At the r2SCAN+rVV10 level, the reaction SiH4(g) → SiH3* + H* (dissociative adsorption) at two neighbouring top atoms (bare Si and bare Si) on otherwise H-passivated Si(111) surface (1.15 nm² cell) shows a length of the new Si-Si bond in the product of 2.34 Å and a length of the new H-Si bond in the product of 1.50 Å.